* gas-phase reaction In(Me-amd)3 → In(Me-amd)2 + Me-amd, Me-amd: N,N'-dimethylacetamidinato: a collision-limit estimate on PBE0-D3(BJ) (remark: not checked against measurements) log10 of an upper bound on the high-pressure rate constant in s⁻¹ at 200 °C -13.8, log10 of an upper bound on the high-pressure rate constant in s⁻¹ at 300 °C -7.8, log10 of an upper bound on the high-pressure rate constant in s⁻¹ at 400 °C -3.6
* gas-phase reaction ReI → Re + I: a collision-limit estimate on r2SCAN-D4//PBE0-D3(BJ) (remark: not checked against measurements; a ground state's spin is unsure) log10 of an upper bound on the high-pressure rate constant in s⁻¹ at 200 °C -12.9, log10 of an upper bound on the high-pressure rate constant in s⁻¹ at 300 °C -8.3, log10 of an upper bound on the high-pressure rate constant in s⁻¹ at 400 °C -5.0
* gas-phase reaction MoPhCl5 → MoCl5 + Ph: a collision-limit estimate on CCSD(T)//PBE0-D3(BJ) (remark: not checked against measurements) log10 of an upper bound on the high-pressure rate constant in s⁻¹ at 200 °C 9.0, log10 of an upper bound on the high-pressure rate constant in s⁻¹ at 300 °C 10.8, log10 of an upper bound on the high-pressure rate constant in s⁻¹ at 400 °C 12.0
* the gas-phase reaction AlEt2Cl → AlEtCl + Et: a collision-limit estimate on CCSD(T)//PBE0-D3(BJ) (remark: not checked against measurements) log10 of an upper bound on the high-pressure rate constant in s⁻¹ at 200 °C -15.1, log10 of an upper bound on the high-pressure rate constant in s⁻¹ at 300 °C -8.9, log10 of an upper bound on the high-pressure rate constant in s⁻¹ at 400 °C -4.6